{"formula": "AgZn2InSe4", "sg": "P3m1", "xc": "HSEsol", "volume [Å³ per atom]": 23.2}
{"formula": "W₃CrPt₈", "sg": "Pmmm", "xc": "r2SCAN", "volume [Å³ per atom]": 15.1}
{"formula": "Ba₂SrGe₂", "sg": "Pm", "case": "non-spin-polarized", "xc": "r2SCAN", "volume [Å³ per atom]": 35.2}
{"formula": "CaAl₅P₃", "sg": "P2₁/m", "xc": "r2SCAN", "volume [Å³ per atom]": 20.5}
{"formula": "Nb₂SeS₂", "sg": "C2", "xc": "r2SCAN+rVV10", "volume [Å³ per atom]": 19.1}
{"formula": "HfNb₂C₃", "sg": "C2/m", "case": "non-spin-polarized", "xc": "r2SCAN", "volume [Å³ per atom]": 11.6}
{"formula": "InZr₃N₅", "sg": "C2/m", "xc": "r2SCAN", "volume [Å³ per atom]": 13.5}
{"formula": "Mn2Ni3Si3", "sg": "Pnma", "case": "no spin", "xc": "r2SCAN", "volume [Å³ per atom]": 11.0}